DFT results

r2SCAN+U gives 2H-barium nickelate(10-10) in No. 194 (treated as non-magnetic) a specific surface energy of 0.69 J m-2.

Meep, on r2SCAN with the gap of HSE06 predicts that Ba3Cu2O5 in Immm (gap: HSE06, wavelength: 277, period: 76, width: 23, height: 114) has a polarization extinction ratio (PER) of the wire grid at 277 nm of 3.9 dB and a WGP transmittance at 277 nm of 77 %.

HSE06 gives orthorhombic copper cadmium germanium sulfide a calculated direct gap E$_{g}$^dir of 1.67 eV. Measurements on it find a band gap of 2.0 eV (wurtz-stannite, 300 K, average or recommended value).

Boltzmann equation in r2SCAN+rVV10 predicts that spinel Y2CdSe4 in Fd-3m has a proportion of κ$_{L}$ due to wave-like phonon tunnelling at 300 K (Boltzmann equation, r2SCAN) of 5.58 %, a κ$_{L}$ anisotropy (max/min) at 300 K from the r²SCAN phonon BTE of 1.00, a lattice thermal conductivity along the least conductive direction at 300 K (BTE, r2SCAN) of 3.61 W/(m·K), an average phonon linewidth-to-frequency ratio at 300 K from the Boltzmann transport equation with r2SCAN of 1.70 %, a mean κ$_{lat}$ at T = 300 K obtained by solving the phonon Boltzmann equation with r2SCAN force constants of 3.61 W/(m·K) and an average κ$_{lat}$ (r2SCAN+vdW, 300 K, grain size 50 nm) of 1.6 W/(m·K).

r2SCAN predicts that La2CuGa in Amm2 has a ρ$_{calc}$ of 6.51 g/cm3, an energy above the lowest-energy combination of other phases of 34 meV/atom, a cohesive energy E$_{c}$ of 4.05 eV/atom and a density of states at the Fermi level of 0.49 per eV per atom.

HSE06 gives Ba2V3O9 in P21 a calculated direct gap E$_{g}$^dir of 3.29 eV.

derived from AMSET without the carriers' screening of phonons (r2SCAN's bands fitted to HSE06's, with spin-orbit coupling), and from the phonons' Boltzmann equation (r2SCAN) gives Ba$_{3}$BiN in No. 194 a peak p-type ZT at 600 K with the lattice thermal conductivity scaled from 300 K of 0.338.

PBEsol, for the best-conducting or the mean polarisation gives Sc$_{8}$C$_{3}$OS$_{4}$ in No. 166 (wavelength: 633, thickness: 10) a lowest plasmon energy ħω_p (highest-conductivity or averaged polarization) of 1.18 eV.

r2SCAN predicts that Cu4AgSn in F-43m has a mean atomic volume of 14.2 Å³/atom.

r2SCAN predicts that Hf$_{2}$CoAl$_{3}$ in No. 194 has a G-modulus of 105 GPa and a tensile modulus of 252 GPa.

r2SCAN+rVV10 predicts that Pa$_{2}$Os in No. 140 has a G-modulus of 37 GPa and a tensile modulus of 103 GPa.

r2SCAN gives DyCoSn in No. 62 a formation energy from the elements of -0.51 eV/atom.

HSE06 gives LiMgH$_{3}$ in No. 161 (remark: with a line 98% as strong at 823 cm⁻¹) a position of the strongest IR peak (HSE06) of 550 cm^-1.

r2SCAN predicts that YZrNi$_{2}$P$_{2}$ in No. 194 has a magnetic moment of 0.00 μ_B/atom.

strained cells' levels (r2SCAN, without spin-orbit coupling) gives Bi$_{4}$CdSe$_{7}$ in No. 164 a deformation potential Ξ of the conduction band of 4.1 eV.

r2SCAN gives Nb7Mo5 in P4/mmm a ρ$_{calc}$ of 9.26 g/cm3, an energy above the lowest-energy combination of other phases of 2 meV/atom, a cohesive energy E$_{c}$ of 6.19 eV/atom and a density of states at the Fermi level of 0.64 per eV per atom.

r2SCAN predicts that defect chalcopyrite HgAl$_{2}$S$_{4}$ has a high-frequency dielectric constant of 5.26, a min. optical phonon freq. (Γ point) of 62 cm^-1, a highest Γ-point phonon frequency including LO–TO splitting of 496 cm^-1 and an average frequency ω$_{avg}$ of the polar lattice vibrations of 89 cm^-1.

r2SCAN gives Pb$_{4}$SnS$_{5}$ in No. 166 a formation energy from the elements of -0.61 eV/atom.

Boltzmann equation in r2SCAN+rVV10, with Ga's mass set to 115 predicts that chalcopyrite CuGaTe2 in I-42d (temperature: 300, mass of: Ga, mass: 115.0) has a coherence fraction κ$_{C}$/(κ$_{P}$ + κ$_{C}$) at 300 K from r2SCAN BTE calculations with one element's mass modified of 1.36 %, a four-phonon contribution to the total scattering rate of heat-carrying phonons at 300 K with one element's mass modified (BTE, r2SCAN) of 15.3 %, a mean free path above which phonons carry half of the heat at 300 K (Boltzmann transport equation, r²SCAN, altered mass for one element) of 174.6 nm, a lattice thermal conductivity along the a axis at 300 K from the Boltzmann transport equation in r2SCAN with the atomic mass of one element changed of 11.67 W/(m·K), a b-direction κ$_{ph}$ at 300 K from the Peierls–Boltzmann equation at the r²SCAN level, with one element assigned a different atomic mass of 11.67 W/(m·K) and a lattice thermal conductivity along the c axis at 300 K (BTE, r2SCAN, one element's mass modified) of 12.08 W/(m·K).

r2SCAN predicts that ScMoB$_{4}$ in No. 71 has a G-modulus of 227 GPa and a tensile modulus of 526 GPa.

PBEsol gives CaCu$_{2}$Si$_{2}$(102) in No. 139 a specific surface energy of 1.34 J m-2.

r2SCAN+rVV10 gives Cs$_{2}$PtI$_{4}$ in No. 123 an energy separation to the next conduction band at the CBM of 3.22 eV, a minimum energy spacing between the highest and second-highest valence bands near the band edge of 0.00 eV, a minimum eigenvalue of the hole effective-mass tensor of 2.40 m_e, an effective hole mass m$_{h}$* along the direction of largest mass of 8.34 m_e, a splitting between the spin-up and spin-down valence band maxima of 0.00 eV and an energy separation to the next band at the valence band maximum of 0.00 eV.

Boltzmann equation in r2SCAN gives ZnBeSi$_{2}$N$_{4}$ in No. 7 (temperature: 300, grain: 50) a mean κ$_{lat}$ at T = 300 K obtained by solving the phonon Boltzmann equation with r2SCAN force constants of 36.76 W/(m·K), a lattice thermal conductivity along the least conductive direction at 300 K (BTE, r2SCAN) of 32.44 W/(m·K), a κ$_{L}$ anisotropy (max/min) at 300 K from the r²SCAN phonon BTE of 1.28, an average phonon linewidth-to-frequency ratio at 300 K from the Boltzmann transport equation with r2SCAN of 0.44 %, a proportion of κ$_{L}$ due to wave-like phonon tunnelling at 300 K (Boltzmann equation, r2SCAN) of 0.53 % and a direction-averaged κ$_{L}$ (r2SCAN, 300 K, 50 nm grains) of 9.5 W/(m·K).

r2SCAN predicts that Ac$_{6}$NpO$_{12}$ in No. 148 has a formation energy from the elements of -3.62 eV/atom.

r2SCAN predicts that MgAl$_{10}$O$_{16}$ in No. 8 (temperature: 300) has a κ$_{L}$ along c at 300 K (r2SCAN-BTE) of 22.33 W/(m·K).

Boltzmann equation in r2SCAN+U gives delafossite CuGaO2 in R-3m a relative contribution of phonon coherences to the lattice thermal conductivity at 300 K (BTE, r2SCAN+U) of 0.53 %, a r2SCAN+U Boltzmann-transport phonon thermal conductivity anisotropy factor (highest/lowest direction) at T = 300 K of 1.72, a minimum over directions of the lattice thermal conductivity κ$_{l}$ at 300 K from Boltzmann transport using r2SCAN with a Hubbard U correction of 23.49 W/(m·K), a mean phonon Γ/ω at 300 K (r2SCAN+U BTE) of 1.89 % and an isotropically averaged lattice contribution to the thermal conductivity at 300 K (DFT+U, r2SCAN functional) of 29.11 W/(m·K).

vdW-DF3-opt2 gives ordered Ba$_{0.5}$Sr$_{0.5}$O in No. 166 a mean atomic volume of 19.0 Å³/atom.

r2SCAN+rVV10 gives GeSeS in No. 14 a mean atomic volume of 25.7 Å³/atom.

r2SCAN, for the best-conducting or the mean polarisation gives MnNi$_{4}$Zn$_{3}$ in No. 166 (remark: above a zero of ε1 at 3.53 eV that is too damped to count) a lowest plasmon energy ħω_p (highest-conductivity or averaged polarization) of 14.38 eV.

the Boltzmann equation for a metal (r2SCAN, scaled by Ziman's formula, with PBEsol's spin-orbit correction) predicts that Ni2SbTe in P-6m2 has a phonon-limited resistivity at 77 K from the Ziman formula (r2SCAN, including any spin-orbit correction) of 2.76 μΩ cm.

r2SCAN gives Cd$_{3}$BeS$_{4}$ in No. 121 a formation energy from the elements of -0.89 eV/atom.

r2SCAN gives Sc$_{6}$NpO$_{12}$ in No. 148 (remark: the magnetic order is undecided) a magnetic moment of 0.05 μ_B/atom.